First-principles data

According to PBEsol ΔSCF on HSE06+D3(BJ) geometries, an O atom (bonded to 1 H at 0.97 Å and 2 Hf at 2.11 to 2.16 Å; bonded to the added H; 0.8 Å into the amorphous HfO2 from the interface) at a Se vacancy with added 2 H (charge +2; 1.3 Å into the monolayer WSe2 from the interface) in a stack of a-HfO<sub>2</sub> on monolayer WSe<sub>2</sub> (remark: atoms' shifts narrowly missed their lab check; one small model of the interface) has a change in the same atom's O 1s binding energy on introducing the defect of 2.32 eV, an O 1s binding-energy shift excluding final-state screening, vs. the same atom with no defect of 1.64 eV and a core-hole screening contribution to the O 1s shift with respect to the same atom in the absence of the defect of 0.68 eV.

At the PBEsol ΔSCF on r2SCAN+rVV10 geometries level, an O atom (bonded to H and C, and to Ti of the surface; donating an H bond to F) of intact adsorbed acetylacetone (enol) on fluorinated anatase TiO<sub>2</sub>(101) surface holding 5.2 bridging and 5.2 terminal F per nm² (adsorbate coverage of 0.86 per nm²) (remark: not checked against measurements; a bond of the surface opens) shows a ΔBE of O 1s with respect to O bonded to H and C in isolated gas-phase acetylacetone of 1.70 eV.

At the r2SCAN ΔSCF on HSE06 geometries level, an O atom (bonded to 2 Zn at 2.06 to 2.20 Å, 1 In at 2.14 Å and 1 Hf at 2.16 Å; 3.1 Å from the defect's centre; 1.0 Å into the amorphous InGaZn4O7 from the interface) at an O vacancy (charge +2; 0.6 Å into the amorphous InGaZn4O7 from the interface) in a stack of a-HfO<sub>2</sub>/a-InGaZn<sub>4</sub>O<sub>7</sub> stack (remark: atoms' shifts narrowly missed their lab check; one small model of the interface; includes a wider rearrangement of the stack) shows a change in the same atom's O 1s binding energy on introducing the defect of 0.58 eV.

At the r2SCAN ΔSCF on r2SCAN+rVV10 geometries level, an O atom (in C6H15O6Si; bonded to H and O; accepting an H bond from O, donating an H bond to O) of the adsorbed product of the step O-Si(OEt)3* + O3 → O-Si(OEt)2(OCHMe-OOOH)* (earlier: Si(OEt)4 binds at O-H and loses OEt as EtOH) on α-cristobalite SiO2(101) with 4.9 single silanols per nm² (coverage 0.61 per nm²) (remark: not checked against measurements; the product may have lower forms; less sure, as electrons probably drifted into a level that the hole pulls down) shows a chemical shift ΔE<sub>b</sub> of the oxygen 1s binding energy relative to oxygen bonded to oxygen in O<sub>3</sub> vapour of -1.59 eV and a final-state contribution to the O 1s core-level shift relative to O bonded to O in gas-phase O<sub>3</sub> of -1.25 eV.